## clean NiSi(010) slab (Miller indices referred to the Pnma cell with b shortest), surface Si atom (bonded to 4 Ni and Si, and to Ru of the adsorbate; 0.1 Å above the adsorbate-free surface's top heavy atom) beside reacted RuCp2 (rearranged), θ = 0.89 nm⁻²
r2SCAN+rVV10 results
remark: the thin slab distorts; the surface is metastable, as it has a lower form; other products may be lower
shortest bond length Si-Ni: 2.28 Å
longest bond length Si-Ni: 2.43 Å
bond length Si-Si: 2.54 Å
bond length Si-Ru (to the adsorbate): 2.79 Å